HSE06 run on tetragonal intermetallic Ru2PtNiAl4 (space group P4/mmm) finished: density of states N(E) averaged over approximately E_F ± 0.2 eV = 0.196 states/eV per atom
vdW-DF3-opt2 run on tetragonal hafnium niobium germanide (Hf2NbGe) (space group P4/mmm) finished: density of states N(E) averaged over approximately E_F ± 0.2 eV = 0.755 states/eV per atom, ⟨v_F⟩ = 3.472 10⁵ m/s
HISS run on LaTa2Fe3 (space group P4/mmm) finished: density of states N(E) averaged over approximately E_F ± 0.2 eV = 0.428 states/eV per atom
MS-B86bl run on tetragonal intermetallic Mn2AgAl3 (space group P4/mmm) finished: density of states N(E) averaged over approximately E_F ± 0.2 eV = 0.355 states/eV per atom, near-E_F spin polarization = -26.96 %, largest atomic spin magnetic moment = 2.579 μ_B
vdW-DF3-opt1 run on tetragonal lanthanum palladium germanide (La2Pd2Ge) (space group P4/mbm), (100) surface, 11.3 Å film (remark: doubtful) finished: density of states N(E) averaged over approximately E_F ± 0.2 eV = 0.566 states/eV per atom
PBEsol run on tetragonal niobium telluride (Nb5Te4) (space group I4/m) finished: density of states N(E) averaged over approximately E_F ± 0.2 eV = 0.594 states/eV per atom
WC run on tetragonal intermetallic MgSc2Hf(110) surface (space group P4/mmm), 6.8 Å film finished: density of states N(E) averaged over approximately E_F ± 0.2 eV = 1.488 states/eV per atom
LDA run on tetragonal intermetallic RuRh2Pt(100) surface (space group I4/mmm), 7.6 Å film finished: density of states N(E) averaged over approximately E_F ± 0.2 eV = 1.709 states/eV per atom
HSE06 run on alpha″-Fe8N(101) surface, 12.4 Å film finished: density of states N(E) averaged over approximately E_F ± 0.2 eV = 0.354 states/eV per atom, near-E_F spin polarization = -36.07 %, largest atomic spin magnetic moment = 3.178 μ_B
PBEsol run on rhombohedral intermetallic RuIrNi2Al4(11-20) surface (space group R-3m), 8.3 Å film finished: density of states N(E) averaged over approximately E_F ± 0.2 eV = 0.448 states/eV per atom
HSE06 run on magnesium yttrium sulfide (MgY2S3), film, in (100) orientation,, about 8 Å thick ({110} on the underlying cubic axes), with Sc for the outermost Y finished: density of states N(E) averaged over approximately E_F ± 0.2 eV = 0.407 states/eV per atom
r2SCAN run on hexagonal intermetallic TaSn2 (space group P6_422) finished: density of states N(E) averaged over approximately E_F ± 0.2 eV = 0.473 states/eV per atom
HSE12s run on YIr2GaSi (space group P4/nmm) finished: density of states N(E) averaged over approximately E_F ± 0.2 eV = 0.461 states/eV per atom
r2SCAN run on Ba2AuSe (space group Pmmn), (001) surface, 9.4 Å film finished: density of states N(E) averaged over approximately E_F ± 0.2 eV = 1.135 states/eV per atom
SOGGA run on cubic cadmium monoxide(001) surface (space group Fm-3m), 7.1 Å film finished: density of states N(E) averaged over approximately E_F ± 0.2 eV = 0.155 states/eV per atom
rVV10 run on Nb4GeSe8 (space group C2/m), sheet, 2 layers finished: density of states N(E) averaged over approximately E_F ± 0.2 eV = 0.596 states/eV per atom
r2SCAN run on barium strontium copper silicide (BaSrCu2Si2), film, in (11-20) orientation,, about 8 Å thick, with La for the outermost Ba finished: density of states N(E) averaged over approximately E_F ± 0.2 eV = 0.728 states/eV per atom
HSE06 run on TiIn2 (space group Cmmm), (100) surface, 8.5 Å film finished: density of states N(E) averaged over approximately E_F ± 0.2 eV = 0.443 states/eV per atom
r2SCAN+D3(BJ) run on orthorhombic elemental gallium(010) surface (space group Cmcm), 12.0 Å film finished: density of states N(E) averaged over approximately E_F ± 0.2 eV = 0.390 states/eV per atom
r2SCAN+rVV10 run on rhombohedral HfZrCS(11-20) surface (space group R3m), 6.7 Å film finished: density of states N(E) averaged over approximately E_F ± 0.2 eV = 0.427 states/eV per atom
r2SCAN run on HoCuPb (space group P63mc) finished: density of states N(E) averaged over approximately E_F ± 0.2 eV = 0.958 states/eV per atom, near-E_F spin polarization = -86.58 %, largest atomic spin magnetic moment = 3.864 μ_B
rMS-RPBEl run on rhombohedral intermetallic Ni2CuAl4(11-20) surface (space group R-3m), 10.1 Å film finished: density of states N(E) averaged over approximately E_F ± 0.2 eV = 0.363 states/eV per atom
optB88-vdW run on tetragonal yttrium manganese palladium silicide (YMnPdSi2) (space group I-4m2), (100) surface, 4.0 Å film finished: density of states N(E) averaged over approximately E_F ± 0.2 eV = 0.898 states/eV per atom, largest atomic spin magnetic moment = 3.714 μ_B
PBEsol run on intermetallic MgNi2Ga, film, in (110) orientation,, about 8 Å thick, with In for the outermost Ga (remark: doubtful) finished: density of states N(E) averaged over approximately E_F ± 0.2 eV = 0.488 states/eV per atom
HSE06 run on gadolinium platinum silicide (GdPtSi), film, in (110) orientation,, about 7 Å thick, with Au for the outermost Pt finished: density of states N(E) averaged over approximately E_F ± 0.2 eV = 0.471 states/eV per atom, near-E_F spin polarization = 7.61 %, largest atomic spin magnetic moment = 7.180 μ_B
HSE06 run on cubic manganese copper sulfide (Mn4CuS8) (space group F-43m), (001) surface, 9.2 Å film (remark: not the ground state) finished: density of states N(E) averaged over approximately E_F ± 0.2 eV = 0.155 states/eV per atom, near-E_F spin polarization = 100 %, largest atomic spin magnetic moment = 3.789 μ_B
MVS run on tetragonal intermetallic Ag2In2Sn (space group P4/mbm) (remark: doubtful) finished: density of states N(E) averaged over approximately E_F ± 0.2 eV = 0.417 states/eV per atom
HSE06 run on tetragonal intermetallic Sc5Pt4Zn (space group P4/mmm) finished: density of states N(E) averaged over approximately E_F ± 0.2 eV = 0.378 states/eV per atom
HSE06 run on monoclinic hafnium selenide (Hf2Se3) (space group C2/c), (010) surface, 5.6 Å film (remark: doubtful) finished: density of states N(E) averaged over approximately E_F ± 0.2 eV = 0.512 states/eV per atom
r2SCAN run on monoclinic intermetallic ZnGa4Al5(110) surface (space group P2/m), 8.1 Å film (remark: doubtful) finished: density of states N(E) averaged over approximately E_F ± 0.2 eV = 0.378 states/eV per atom
PBEsol run on hexagonal intermetallic FeNi2(10-10) surface (space group P-62m), 17.6 Å film finished: density of states N(E) averaged over approximately E_F ± 0.2 eV = 0.974 states/eV per atom, near-E_F spin polarization = -61.26 %, largest atomic spin magnetic moment = 2.851 μ_B
HSE12s run on orthorhombic intermetallic Ti3W (space group Cmcm) finished: density of states N(E) averaged over approximately E_F ± 0.2 eV = 1.052 states/eV per atom